When BaHBrCl (Pm) is calculated with r²SCAN, the static dielectric constant κ is 8.

We ran SCAN+rVV10 on Hg2SnGeSb4 (I-4) and found that its density of electronic states g(E) within roughly 0.2 eV on either side of the Fermi level is 0.081 states/eV per atom.